With TASK, we obtain for an N vacancy–O complex in the interface region of SiO$_2$ on Si$_3$N$_4$ (a-Si$_3$N$_4$ side of interface 1, d = 0.7 Å) (remark: one site in one model; shallow levels aren't counted) a stable charge state q at E$_F$ = E$_V$ (amorphous Si$_3$N$_4$) of 1 e and an equilibrium charge state at E$_F$ = E$_C$ in a-Si$_3$N$_4$ of -1 e.
With harmonic transition-state theory on optB88-vdW//rev-vdW-DF2, we obtain for the reaction Ir(acac)3* → Ir(CH3C(O)CC(CH3)O)(acac)2* + H* on Ir(211) precovered with 5.5 CO per nm² (1.82 nm² cell, acac: acetylacetonate) (remark: the same calculation in rev-vdW-DF2 missed its lab check on clean surfaces' barriers; may be too fast, as any rise to the separated fragments isn't counted) a 200 °C forward rate constant, log10(k/s⁻¹) of 8.8, a 300 °C forward rate constant, log10(k/s⁻¹) of 9.5 and a 400 °C forward rate constant, log10(k/s⁻¹) of 10.1.
Calculations on an O atom (bonded to 3 In at 2.07 to 2.24 Å) in amorphous indium gallium oxide with an atomic In:Ga ratio of 2:1 (undefected host, quenched structure no. 5) with r2SCAN with semicore states (remark: such values missed their lab check; a learned potential made the glass; the sign means little, as η is near 1) yield a ¹⁷O quadrupolar coupling constant C_Q of -5.16 MHz.
Calculations on a Ga atom (with a share of the trapped electrons; neighbours O at 1.88, 1.94 and 1.94 Å; nearest metal Ga at 2.41 Å; 3.41 Å from the defect) at interstitial H (charge -1; as a hydroxyl; nearest metals Ga at 2.4 Å, Ga at 2.5 Å, Ga at 2.7 Å, Ga at 3.3 Å and Ga at 3.3 Å) in amorphous Ga2O3 with LAK ΔSCF on r2SCAN geometries (remark: not checked against measurements; a learned potential made the glass; metals trap two of the electrons; includes a lasting rearrangement of the glass; without the cell's charged background, about 0.2 eV higher per unit of positive charge) yield a core-electron binding energy shift ΔCEBE of Ga 2p from the Ga mean in the defect-free film of -0.80 eV.
With r2SCAN-D4/SMD//B3LYP-D4, we obtain for the attack of the HO$_2$⁻ anion on the Si-N bond of the silicon nitride model cluster Si(NH$_2$)$_2$(OH)-NH$_2$ in aqueous solution, cleaving it with the O-O bond of the anion preserved (explicit solvation by 3 further H2O, 1 mol dm⁻³ etchant, by an associative mechanism) (remark: this method missed its lab check) a ΔG of the reactant complex vs. separated reactants (25 °C) of -5.6 kJ mol⁻¹, a G$_{rel}$ of the 1st TS (forming Si–O bond, 25 °C, zero at separated reactants) of 33.6 kJ mol⁻¹, a ΔG of the first intermediate (adduct) vs. separated reactants at 25 °C of 14.9 kJ mol⁻¹, a free energy of the hydrogen-transfer transition state TS2 with respect to the isolated reactants at 25 °C of 19.7 kJ mol⁻¹, a second-intermediate free energy referenced to the free reactants (adduct, 25 °C) of -3.0 kJ mol⁻¹ and a ΔG(TS3, H transfer) vs. separated reactants at 25 °C of -2.8 kJ mol⁻¹.
With PBEsol on HSE06 geometries, we obtain for a titanium interstitial in alpha-Ge (at the measured lattice, charge +2, spin 1, about C3v symmetry, nucleus: Ti with 10 Ge at 2.57 to 2.93 Å, part of the defect and with the most spin) (remark: not checked against measurements) an e²qQ/h of ⁴⁷Ti of 9.86 MHz.
Calculations on vacancy-compensated La-doped Pca2₁ Hf$_{0.5}$Zr$_{0.5}$O$_2$, La on 12.5% of cation sites and vacancies on 3.12% of O sites ((111) thin film under +2% biaxial strain, one quasirandom Hf$_{14}$Zr$_{14}$La$_4$O$_{62}$ supercell) with r2SCAN+rVV10 (remark: the polar phase is strongly distorted) yield a mean polar off-site displacement of the anion sublattice from fluorite of 0.212 Å and a mean in-plane stress (tensile positive) of 5.6 GPa.
Calculations on AlH$_2$F* → AlHF* + H* on the Al-terminated NiAl(100) surface with harmonic transition-state theory on rev-vdW-DF2 (remark: this method missed its lab check on barriers) yield a 200 °C forward rate constant, log10(k/s⁻¹) of 9.5, a 300 °C forward rate constant, log10(k/s⁻¹) of 10.2, a 400 °C forward rate constant, log10(k/s⁻¹) of 10.7, a lg(k$_{rev}$/s⁻¹) at 300 °C, site-normalised, unit coverages of 8.6 and a log10 of the reactive sticking coefficient at 300 °C of 0.0.